orthorhombic Zr₃Ni₄Ge₂Si₂ (#71) | r2SCAN (remark: metallic, and in good metals electrons carry most of the heat) | bulk over shear modulus: 1.58 | longitudinal sound speed: 6.58 km/s | transverse sound speed: 3.85 km/s | mean sound speed: 4.27 km/s | Debye temperature: 522 K | minimum lattice thermal conductivity: 1.3 W/(m K)
orthorhombic Rb₂Li₃AlO₄ (#72) | r2SCAN | gap slope with pressure: 151 meV/GPa | calculated gap slope with log volume: -7.93 eV | calculated least direct gap slope with log volume: -8.39 eV | hydrostatic bulk modulus: 52.4 GPa
ε-silver vanadium oxide (#12) | r2SCAN | nearest neighbours (V–O): 1.60 Å | nearest neighbours (Ag–O): 2.31 Å
Sc6AgZn3 (P21/m) | r2SCAN | volume: 20.1 Å³/atom
rhombohedral NaAgSr₂Cl₆ (#146) | r2SCAN+rVV10 shifted to the HSE06 gap | onset of direct absorption at 1 per μm: 6.09 eV | calculated onset above band gap: 1.02 eV | onset of direct absorption at 10 per μm: 6.82 eV | direct absorption at 589 nm: 0.00 per μm | efficiency of an ideal solar cell 0.5 μm thick by direct absorption: 0.0 %
hexagonal Ba₂Au₂BiAs (#187) | r2SCAN+rVV10 | energy of formation: -0.96 eV/atom
hexagonal Nb₂BAs (#194) | r2SCAN | plasma frequency: 3.12 eV | rms Fermi velocity: 4.31 ×10⁵ m/s | resistivity times mean free path: 23.5 ×10⁻¹⁶ Ω m² | lowest plasma frequency: 2.65 eV | highest plasma frequency: 3.90 eV | resistivity times mean free path along best axis: 17.2 ×10⁻¹⁶ Ω m²
orthorhombic BaPd₂Ge (#59) | r2SCAN | permittivity at 633 nm (ε1): -2.0 | permittivity at 633 nm (ε2): 12
monoclinic Ag₂Mg₂AsO₆ (#12) | r2SCAN | electrons per atom (filled shells, Ag 4d): 9.6 | band centre from the Fermi level (filled shells, Ag 4d): -2.98 eV | electrons per atom (filled shells, As 4s): 0.6 | band centre from the Fermi level (filled shells, As 4s): -9.42 eV | electrons per atom (filled shells, As 4p): 1.1 | band centre from the Fermi level (filled shells, As 4p): -5.72 eV
Li3P7 (P212121) | r2SCAN shifted to the HSE06 gap | refractive index at 589 nm (along a): 2.93 | refractive index at 589 nm (along b): 2.93 | refractive index at 589 nm (along c): 2.95
tetragonal LaIr₂Zn₄ (#136) | r2SCAN | states at Fermi level with spin-orbit coupling: 0.35 per eV per atom | cohesive energy with spin-orbit coupling: 3.68 eV/atom
trigonal Ra₃Ir₂H₁₂ (#164) | r2SCAN | nearest neighbours (Ir–H): 1.66 Å | nearest neighbours (Ra–H): 2.83 Å
tetragonal Ca₃Au₂ (#127) | r2SCAN | energy of formation: -0.73 eV/atom
Ca2Ni3RuSi4 (P-4m2) | r2SCAN | mean Bader basin volume (Ca): 12.3 Å³ | mean Bader basin volume (Ni): 15.4 Å³ | mean Bader basin volume (Ru): 20.4 Å³ | mean Bader basin volume (Si): 15.4 Å³
tetragonal AgBeCl₄ (#82) | r2SCAN+rVV10 | hole mass (in the ab plane): 6.3 m_e | hole mass (along c): 9.1 m_e
rhombohedral YSc₂MgRh₄ (#166) | r2SCAN | interband ε2 (3 eV): 9.1 | interband ε2 (5 eV): 12
tetragonal TaFeCo₂ (#123) | r2SCAN | nearest neighbours (Fe–Co): 2.56 Å | nearest neighbours (Ta–Co): 2.56 Å
monoclinic Ag₄SF₄ (#12) | r2SCAN | unscreened plasma energy of free electrons: 2.35 eV | least unscreened plasma energy over polarisations: 1.21 eV | lowest plasmon: 2.75 eV | width of clear window above plasmon: 0.00 eV | plasmonic quality −ε1/ε2 at 633 nm: 0.31 | sunlight absorbed by an opaque piece: 62 %
monoclinic NaRhO(AsO₄) (#15) | HSE06 | sizes of the largest moments within atomic spheres (O): 0.12 μB
hexagonal Sc₆CrGa₂ (#189) | r2SCAN | volume: 21.3 Å³/atom
tetragonal Ti₅In₄ (#139) | r2SCAN | shear modulus: 40.6 GPa | Young's modulus: 107 GPa | Poisson ratio: 0.32 | density: 6.76 g/cm³ | hydrostatic bulk modulus: 97.3 GPa | universal anisotropy index: 3.3
monoclinic Sc₄SiAsTe₂ (#10) | r2SCAN | interband ε2 (0.5 eV): 0.60 | interband ε2 (0.75 eV): 1.8 | interband ε2 (1 eV): 4.5 | interband ε2 (1.25 eV): 9.4 | interband ε2 (1.5 eV): 12 | interband ε2 (2 eV): 13
PdBiSb (P4/nmm) | r2SCAN+rVV10 | states at the Fermi level per eV per atom of its element (Pd 4d): 0.17 | states at the Fermi level per eV per atom of its element (Bi 6s): 0.040 | states at the Fermi level per eV per atom of its element (Bi 6p): 0.29 | states at the Fermi level per eV per atom of its element (Sb 5s): 0.086 | states at the Fermi level per eV per atom of its element (Sb 5p): 0.24
monoclinic Sr₃CuIn₃ (#12) | r2SCAN | states at the Fermi level per eV per atom of its element (Sr 4d): 0.49 | states at the Fermi level per eV per atom of its element (Cu 3d): 0.12 | states at the Fermi level per eV per atom of its element (In 5s): 0.032 | states at the Fermi level per eV per atom of its element (In 5p): 0.80
IO3 (P-1) | HSE06 | calculated band gap: 3.47 eV
orthorhombic VW₂Al (#40) | r2SCAN | mean Bader basin volume (V): 10.8 Å³ | mean Bader basin volume (W): 20.3 Å³ | mean Bader basin volume (Al): 7.6 Å³
monoclinic Y₄NiPd₃ (#6) | r2SCAN | mean Bader basin volume (Y): 16.4 Å³ | mean Bader basin volume (Ni): 24.2 Å³ | mean Bader basin volume (Pd): 28.0 Å³
monoclinic Cu₃(PO₄)₂ (copper(II) phosphate) (#14) | r2SCAN | electron mass (at 6° from a): 9.8 m_e | electron mass (at 6° from the normal to the ab plane): 25 m_e | electron mass (along b): 46 m_e
tetragonal YBiTe (#139) | r2SCAN+rVV10 | interband ε2 (3 eV): 13 | interband ε2 (5 eV): 9.5
ZrZn4 (Fm-3m) | r2SCAN | plasma frequency: 2.30 eV | rms Fermi velocity: 3.64 ×10⁵ m/s | resistivity times mean free path: 38.6 ×10⁻¹⁶ Ω m²
orthorhombic Ag₄AuZn₂ (#55) | r2SCAN | electrons per atom (filled shells, Ag 4d): 9.9 | band centre from the Fermi level (filled shells, Ag 4d): -4.89 eV | electrons per atom (filled shells, Au 5d): 9.8 | band centre from the Fermi level (filled shells, Au 5d): -4.60 eV | electrons per atom (filled shells, Zn 3d): 10 | band centre from the Fermi level (filled shells, Zn 3d): -7.77 eV
C18H28CuF2N4O6 (P-1) | r2SCAN+rVV10 | site moments (Cu): 0.64 μB